When monoclinic Pt$_3$SnTe$_8$ (P2/m) is calculated with r2SCAN-L (remark: doubtful: it includes the strain energy of another functional's geometry), the energy relative to the P$\bar{3}$m1 ordering is 3.075 meV per atom.
We ran DFT-r2SCAN on MnFe (P-6m2) (P-6m2 order with 64% unlike pairs) (remark: doubtful: the cells may be in different spin or electronic states, so their differences needn't come from the stated change) and found that its energy relative to the P$\bar{3}$m1 ordering is -469.7 meV per atom.
When trigonal ZrTaCSn (P3m1) (P3m1 site ordering, fraction of unlike pairs = 33%) is calculated with DFT-r2SCAN (remark: doubtful), the energy relative to the P$\bar{3}$m1 ordering is 4.394 meV per atom.
When Ni2AuCuSn4 (P-31m) is calculated with DFT-HSE06 (remark: doubtful: it includes the strain energy of another functional's geometry), the energy relative to the P$\bar{3}$m1 ordering is 9.186 meV per atom.